DFT (r2SCAN) predicts that tetragonal TiW8(110) surface in No. 139 (t_film = 13.4 Å) has a mean nearest-neighbor separation of 2.703 Å, a geometric slab thickness excluding atomic radii of 11.14 Å and a minimum distance between any two atoms of 2.674 Å.
SevenNet-l3i5 (machine-learned potential) gives a neutral In vacancy in a sheet of InSbSSe2 (35-atom cell, from the pure elements) (remark: doubtful: the cells may differ in a second way, such as a distortion that only some of them made, so their differences needn't come from the stated change) an energy of formation of 2.02 eV.
PBEsol+D3(BJ) predicts that tetragonal BaBe2N2(101) surface in No. 140 (t_film = 9.3 Å) has a calculated minimum direct energy gap of 1.605 eV.
DFT (LDA) predicts that orthorhombic BaSrB2F10 in No. 44 has a calculated band-gap energy of 6.61 eV.
hybrid DFT (HSE06) predicts that the (110) surface of LaLu2AlO6 in Pmn21 (9.3 Å film) has a surface energy per unit area of 0.61 J/m^2.
DFT (r2SCAN) gives a neutral missing lanthanum atom in tetragonal La2PdZnAs2O2 in No. 115 (calculated in a cell of 32 atoms) a near-Fermi-level density of states (DOS, window half-width ≈ 0.4 eV) of 0.356 states/eV per atom.
PET-OMat-S (machine-learned potential) predicts that V3SnGe5 in C2 has a volume of 15.7 Å³/atom.
hybrid DFT (HSE06) predicts that triclinic ZrTiMo2C4 in No. 2 has a near-Fermi-level density of states (DOS, window half-width ≈ 0.4 eV) of 0.242 states/eV per atom.
hybrid DFT (HSE06) gives rhombohedral Hf4C3S in No. 166 a near-Fermi-level density of states (DOS, window half-width ≈ 0.4 eV) of 0.271 states/eV per atom.
DFT (PBEsol) predicts that monoclinic NbMoAl6 in No. 12 has a volume of 15.3 Å³/atom.
DFT (PBEsol) gives gallium on the aluminum site (site 1 of 3) in tetragonal PtCuAl6 in No. 123 (1 in every 24 substituted) a near-Fermi-level density of states (DOS, window half-width ≈ 0.4 eV) of 0.359 states/eV per atom.
DFT (PBEsol) gives tetragonal Ta2MnRu in No. 123 a net spin moment of 0.01 μB/atom.